Computed values

harmonic transition-state theory on rev-vdW-DF2 run on the reaction H2* → 2 H* on Ru(10-15) precovered with 5.9 C2H5 per nm², 1.35 nm² cell (remark: this method missed its lab check on clean surfaces' barriers; the barrier may be too high, as the path starts above the reactants' lowest state; counts from the reactant's rearranged layer; the top may be too high, as its layer is in a higher form than the reactant's; the search may have missed a lower arrangement of the layer) finished: log10 γ (reaction probability per gas-phase collision with the surface, no blocking by the layer, 300 °C) = -4.4
harmonic transition-state theory on r2SCAN+rVV10//rev-vdW-DF2 run on bond-breaking step MoO2Cl2* → MoOCl2* + O* on hydrogen-precovered molybdenum (321), 10.8 H nm⁻², slab area 1.11 × 10⁻¹⁴ cm² per cell (remark: the same calculation in rev-vdW-DF2 missed its lab check on clean surfaces' barriers; the layer rearranges into a higher form than its reference, and a lower one may exist; may be too fast, as any rise to the separated fragments isn't counted) finished: log10 γ (reaction probability per gas-phase collision with the surface, no blocking by the layer, 300 °C) = 0.0
harmonic transition-state theory on r2SCAN+rVV10//rev-vdW-DF2 run on reaction Rh(cod)(Cp)* → Rh(cod)* + (Cp)* on Rh(111) precovered with 5.1 O per nm², 1.57 nm² cell, cod: 1,5-cyclooctadiene (remark: the same calculation in rev-vdW-DF2 missed its lab check on clean surfaces' barriers; any barrier to entering the layer is left out; the saddle is mainly another motion than the bond's breaking; the slab's lower magnetic state isn't used; may be too fast, as any rise to the separated fragments isn't counted) finished: log10 γ (reaction probability per gas-phase collision with the surface, no blocking by the layer, 300 °C) = 0.0